Computed values

* amorphous Ga-Zn-O with Ga:Zn = 2:1, O atom (bonded to 2 Ga and 1 Zn at 1.83 to 1.95 Å) (the higher in coupling of 2 such), defect-free, quenched sample 5: r2SCAN with semicore states (remark: such values missed their lab check; a learned potential made the glass) C_Q(¹⁷O) 5.41 MHz
* amorphous InGaZnO_x (In/Ga/Zn molar ratio 2/1/3), O atom (bonded to 1 In, 1 Ga and 2 Zn; 2.81 Å from the defect) at an O vacancy (charge 0; the missing O was bonded to 2 In and 1 Zn; nearest metals Zn at 1.3 Å, In at 2.1 Å, In at 2.2 Å, Ga at 2.9 Å and Ga at 3.0 Å): LAK on r2SCAN geometries (remark: such values missed their lab check; a learned potential made the glass) C_Q(¹⁷O) 2.04 MHz
* amorphous InGaZnO_x (In/Ga/Zn molar ratio 2/3/1), O atom (bonded to 3 In and 1 Ga at 2.07 to 2.13 Å), defect-free, quenched sample 6: LAK on r2SCAN geometries (remark: such values missed their lab check; a learned potential made the glass) C_Q(¹⁷O) -2.29 MHz
* amorphous Ga-Zn-O with Ga:Zn = 1:2, O atom (bonded to 3 Zn; 2.95 Å from the defect) at an O vacancy holding one H (charge +1; as H on metal; the missing O was bonded to 1 Ga and 3 Zn; nearest metals Zn at 1.7 Å, Zn at 2.3 Å, Zn at 2.5 Å, Zn at 2.6 Å and Ga at 3.3 Å): HSE06 on r2SCAN geometries (remark: such values missed their lab check; a learned potential made the glass; includes a lasting rearrangement of the glass) C_Q(¹⁷O) 5.58 MHz
* amorphous In-Ga oxide (In:Ga = 2:1), O atom (bonded to 4 In; 2.83 Å from the defect) at an O vacancy (charge +2; the missing O was bonded to 4 In; nearest metals In at 2.2 Å, In at 2.4 Å, In at 2.6 Å, In at 2.7 Å and In at 3.5 Å): HSE06 on r2SCAN geometries (remark: such values missed their lab check; a learned potential made the glass) C_Q(¹⁷O) 2.80 MHz
* amorphous In-Zn oxide (In:Zn = 2:1), O atom (neighbours Zn at 1.92 Å (which has 3 O), Zn at 1.98 Å (4 O), In at 2.11 Å (5 O), In at 2.57 Å (5 O); 2.47 Å from the defect) at interstitial H (charge -1; as H on metal; nearest metals In at 1.7 Å, Zn at 1.8 Å, In at 2.1 Å, In at 3.3 Å and In at 3.4 Å): DFT-r2SCAN (remark: such values missed their lab check; a learned potential made the glass; usually not the lowest form at this charge) C_Q(¹⁷O) 3.96 MHz, electric field gradient asymmetry parameter 0.41
* amorphous InGaZnO_x (In/Ga/Zn molar ratio 1/4/1), O atom (bonded to 2 In and 1 Ga at 1.85 to 2.13 Å), defect-free, quenched sample 8: r2SCAN with semicore states (remark: such values missed their lab check; a learned potential made the glass) C_Q(¹⁷O) 4.87 MHz
* amorphous InGaZnO_x (In/Ga/Zn molar ratio 1/3/6), O atom (bonded to 1 Ga and 3 Zn; 3.11 Å from the defect) at an O vacancy with one H 4.0 Å away (charge -1; as H on metal; the missing O was bonded to 2 Ga and 2 Zn; the metals nearest to the vacant site are Ga at 1.3 Å, Zn at 1.8 Å, Zn at 2.0 Å, Zn at 3.1 Å and Ga at 3.6 Å): HSE06 on r2SCAN geometries (remark: such values missed their lab check; a learned potential made the glass; metals trap two of the electrons, and in HSE06 such forms are almost never as stable as charge +1; includes a lasting rearrangement of the glass) C_Q(¹⁷O) 2.42 MHz
* a-InGaZnO₄ (cooling rate 3 K/ps), O atom (bonded to 2 In and 2 Ga; 3.13 Å from the defect) at an O vacancy holding one H (charge -1; as H on metal; the missing O was bonded to 1 In, 1 Ga and 1 Zn; nearest metals Zn at 1.7 Å, In at 2.0 Å, Ga at 2.6 Å, Ga at 3.4 Å and Ga at 3.6 Å): DFT-r2SCAN (remark: such values missed their lab check; a learned potential made the glass; metals trap two of the electrons, and in HSE06 such forms are almost never as stable as charge +1) C_Q(¹⁷O) 3.02 MHz, electric field gradient asymmetry parameter 0.45
* amorphous InGaZnO_x (In/Ga/Zn molar ratio 5/1/6), O atom (bonded to 2 In and 2 Zn at 1.97 to 2.19 Å), defect-free, quenched sample 6: LAK on r2SCAN geometries (remark: such values missed their lab check; a learned potential made the glass; the sign means little, as η is near 1) C_Q(¹⁷O) -2.33 MHz
* amorphous Ga-Zn-O with Ga:Zn = 5:1, O atom (bonded to 2 Ga and 1 Zn; 2.90 Å from the defect) at interstitial H (charge +1; as a hydroxyl; nearest metals Ga at 2.4 Å, Zn at 2.5 Å, Ga at 3.0 Å, Ga at 3.1 Å and Ga at 3.2 Å): HSE06 on r2SCAN geometries (remark: such values missed their lab check; a learned potential made the glass) C_Q(¹⁷O) 5.67 MHz
* amorphous In-Ga oxide (In:Ga = 1:2), O atom (bonded to 2 In and 2 Ga at 1.90 to 2.36 Å), defect-free, quenched sample 6: LAK on r2SCAN geometries (remark: such values missed their lab check; a learned potential made the glass) C_Q(¹⁷O) 1.91 MHz